When the (0001) surface of BaZnSiO4 [P63] is calculated with r²SCAN+rVV10 (remark: may be polar), the surface energy is 1.25 J/m2.

We ran DFT (r2SCAN) on the (001) surface plane of RbGe<sub>3</sub>As<sub>3</sub> [Pnma, orthorhombic] and found that its surface energy is 0.27 J/m2.

When ordered Cd<sub>0.25</sub>Zn<sub>0.75</sub>Se [P-43m, cubic] is calculated with r²SCAN+rVV10, the bulk modulus is 64 GPa.

As measured, BaS (Fm-3m) has a static permittivity of 11.3. When BaS [Pm-3m] is calculated with PBE0, the static permittivity is 27.3.

When BaRh<sub>2</sub>Si<sub>9</sub> (barium rhodium silicide) [C2/c, monoclinic] is calculated with hybrid DFT (HSE06), the calculated least direct gap is 0.56 eV, the density is 4.81 g/cm³ and the energy above competing phases is -2 meV/atom.

When Nb<sub>4</sub>AlC<sub>2</sub> (niobium aluminum carbide) [P6<sub>3</sub>/mmc, hexagonal] is calculated with DFT (PBEsol), the density is 7.11 g/cm³, the energy above competing phases is -16 meV/atom and the states at Fermi level is 0.30 per eV per atom.

When CaGe(BO3)2 [R-3] is calculated with DFT (r2SCAN), the density is 3.82 g/cm³, the energy above competing phases is 6 meV/atom and the cohesive energy is 6.14 eV/atom.

We ran DFT (r2SCAN) on Fe3Co7 [C2/m] and found that its shear modulus is 109 GPa and its Young's modulus is 277 GPa.

When Cd<sub>2</sub>TiO<sub>4</sub> (cadmium titanium oxide) [P4<sub>3</sub>22, tetragonal] is calculated with hybrid DFT (HSE06), the calculated least direct gap is 3.39 eV, the calculated band gap with spin-orbit coupling is 3.39 eV, the density is 6.15 g/cm³ and the energy above competing phases is 10 meV/atom.

We ran DD-RSH-CAM with spin-orbit coupling on ZrSnO4 [P2/c] and found that its calculated excess of the least direct gap over the band gap by DD-RSH-CAM is 0.07 eV.

We ran DFT (r2SCAN) on Bi<sub>6</sub>IrO<sub>12</sub> (bismuth iridium oxide) [R-3, rhombohedral] (remark: without scattering by spins) and found that its lattice thermal conductivity along a at 300 K by the Boltzmann equation in r2SCAN is 1.59 W/(m K), its lattice thermal conductivity along b at 300 K by the Boltzmann equation in r2SCAN is 1.59 W/(m K), its lattice thermal conductivity along c at 300 K by the Boltzmann equation in r2SCAN is 2.25 W/(m K), its mean lattice thermal conductivity with one isotope of each element at 300 K by the Boltzmann equation in r2SCAN is 1.81 W/(m K) and its lattice thermal conductivity in its best direction at 300 K by the Boltzmann equation in r2SCAN is 2.25 W/(m K).

When In3AlO6 [R-3] is calculated with hybrid DFT (HSE06), the calculated least direct gap is 3.49 eV.

We ran DFT (r2SCAN) on CaAu<sub>4</sub>Ge<sub>2</sub> (calcium gold germanide) [C2/m, monoclinic] and found that its volume is 20.6 Å³/atom.

We ran DFT (r2SCAN) on La<sub>3</sub>CoZn intermetallic [P2<sub>1</sub>/m, monoclinic] and found that its energy of formation is -0.09 eV/atom.

We ran DFT (r2SCAN) on Zr<sub>3</sub>Cu<sub>4</sub>Si<sub>2</sub> (zirconium copper silicide) [P-62m, hexagonal] and found that its bulk modulus is 150 GPa.

We ran DFT (r2SCAN) on YTiSi (yttrium titanium silicide) [P4/nmm, tetragonal] and found that its mean ε2 of the transitions between bands from 800 to 2500 nm is 19.1, its mean absorption of a small sphere in water from 700 to 1350 nm is 5.5 μm² per μm³ and its mean absorption of a small sphere in water from 400 to 700 nm is 14.6 μm² per μm³.

When Sc<sub>2</sub>Rh<sub>3</sub>Ge<sub>5</sub> (scandium rhodium germanide) [Cmc2<sub>1</sub>, orthorhombic] is calculated with DFT (r2SCAN), the net moment is 0.00 μB/atom.

When YAg4Zn2 [I4/mmm] is calculated with r²SCAN, from the Fermi surface, the mean plasma frequency is 5.35 eV.

We ran DFT (r2SCAN) on Na<sub>2</sub>In<sub>3</sub>Ge (sodium indium germanide) [Cm, monoclinic] and found that its spin polarisation of the current, negative for the minority spin is 0.00 %, its lowest plasma frequency of any direction is 3.16 eV, its highest plasma frequency of any direction is 4.32 eV, its resistivity times mean free path is 27.5 10⁻¹⁶ Ω m², its resistivity times mean free path, along the best axis is 20.6 10⁻¹⁶ Ω m² and its resistivity times mean free path, along the worst axis is 36.3 10⁻¹⁶ Ω m².

When AuBe5-type ZrNi<sub>5</sub> is calculated with r²SCAN+DMFT at 600 K with a fixed double counting, paramagnetic, with an assumed rate for phonons (remark: with mostly assumed scattering), the resistivity at 600 K by DMFT is 66 μΩ cm.

When ordered Cd<sub>0.5</sub>Zn<sub>0.5</sub>Te [I-42d, tetragonal] is calculated with r²SCANh, the static permittivity is 10.2.

We ran DFT (r2SCAN) on Li<sub>4</sub>MnSn<sub>2</sub>Se<sub>7</sub> (lithium manganese tin selenide) [Cc, monoclinic] and found that its net moment is 0.00 μB/atom.

Measurements on BaAg2SnS4 (I222) find a density of 5.003 g/cm³ (orthorhombic, single crystal, X-ray density). When BaAg2SnS4 [I222] is calculated with DFT (r2SCAN), the density is 4.90 g/cm³, the energy above competing phases is -44 meV/atom and the cohesive energy is 3.79 eV/atom.

Experiment gives Sb2Te3 (R-3m) a band gap of 0.3 eV (300 K). We ran G0W0 from r²SCAN on rhombohedral diantimony tritelluride [R-3m, rhombohedral] and found that its calculated band gap by G0W0 to which the spectrum is moved is 0.45 eV and its calculated band gap by G0W0 is 0.45 eV.

When Rb3AuSi4 [Pmmn] is calculated with DFT (r2SCAN), the net moment is 0.00 μB/atom.

When MgNi4O8 [R-3m] is calculated with r²SCAN+U (remark: with a gain too small to trust), the twist of the spin spiral is 224 ° per nm, the period of the spin spiral is 16 Å and the angle from collinear of the spiral's nearest spins that turn is 63 °.

We ran r²SCANh on Bi<sub>2</sub>Si<sub>2</sub>O<sub>7</sub> [C2/m, monoclinic] and found that its calculated band gap is 3.43 eV.

We ran r²SCAN+U, with HSE06's ε∞ on Li<sub>4</sub>NiFe<sub>3</sub>(PO<sub>4</sub>)<sub>4</sub> [Pm, monoclinic] and found that its static permittivity is 8.0.

When VO (Fm-3m) is measured, the Debye temperature is 614 K. We ran r²SCAN+U, from the elastic constants on vanadium(II) oxide [Pmmn, orthorhombic] and found that its longitudinal sound speed of a polycrystal is 7.59 km/s, its shear sound speed of a polycrystal is 4.35 km/s and its Debye temperature from the elastic constants is 648 K.

When the (210) surface of Mg3NF3 [Pm-3m] is calculated with DFT (r2SCAN), the surface energy is 1.42 J/m2.

We ran DFT (r2SCAN) on MgBeTe<sub>2</sub> (magnesium beryllium telluride) [I-42d, tetragonal] and found that its density is 4.32 g/cm³, its energy above competing phases is 39 meV/atom and its cohesive energy is 3.24 eV/atom.

We ran Boltzmann equation in r²SCAN+rVV10, with Zn's mass set to 24.3 on Zn<sub>3</sub>Se<sub>2</sub>S [Cc, monoclinic] (temperature: 300, grain: 20, mass of: Zn, mass: 24.3) and found that its share of the heat-carrying phonons' scattering that is by four-phonon collisions at 300 K by the Boltzmann equation in r2SCAN, with one element's mass changed is 11.2 %, its free path beyond which half of the heat is carried at 300 K by the Boltzmann equation in r2SCAN, with one element's mass changed is 234.9 nm, its lattice thermal conductivity along a at 300 K by the Boltzmann equation in r2SCAN, with one element's mass changed is 18.63 W/(m K), its lattice thermal conductivity along b at 300 K by the Boltzmann equation in r2SCAN, with one element's mass changed is 16.85 W/(m K), its lattice thermal conductivity along c at 300 K by the Boltzmann equation in r2SCAN, with one element's mass changed is 19.52 W/(m K) and its mean lattice thermal conductivity in grains of 20 nm at 300 K by the Boltzmann equation in r2SCAN, with one element's mass changed is 3.35 W/(m K).